Simulation summary

| compound | case | functional | remark | binding energy to a neighbouring Ti vacancy (positive if they attract) [eV] | activation energy of the vacancy hop relative to Ti's own (barrier difference less binding) [eV] |
|---|---|---|---|---|---|
| B at an Ti site in a-Ti42C17N41 | mean over sites | RPBE on r2SCAN geometries | not checked against measurements; a learned potential made the glass; some hops differ from the host atom's; sites were chosen for an easy hop of the host's atom | 0.37 | 0.40 |